Calculated properties

[r2SCAN+rVV10] a-Ta0.73Si0.27O2.37 (remark: a learned potential made the glass): density ρ = 5.878 g cm⁻³, tensile modulus = 70.3 GPa, avg. CN of cations = 5.01, mean bond distance = 1.871 Å, formation energy per atom = -2.98 eV per atom
[r2SCAN+rVV10] a-Si0.79B0.21O1.9 (remark: a learned potential made the glass): density ρ = 2.194 g cm⁻³, tensile modulus = 52.7 GPa, avg. CN of cations = 3.77, mean bond distance = 1.578 Å, formation energy per atom = -2.88 eV per atom
[r2SCAN+rVV10] a-Si0.85B0.15O1.93 (remark: a learned potential made the glass): density ρ = 2.126 g cm⁻³, tensile modulus = 53.6 GPa, avg. CN of cations = 3.85, mean bond distance = 1.591 Å, formation energy per atom = -2.92 eV per atom
[DFT-r2SCAN] Co0.69Fe0.15B0.16 amorphous alloy (remark: a learned potential made the glass): density ρ = 8.274 g cm⁻³, mean coordination number = 12.2, mean bond distance = 2.439 Å, formation energy per atom = 0.0390 eV per atom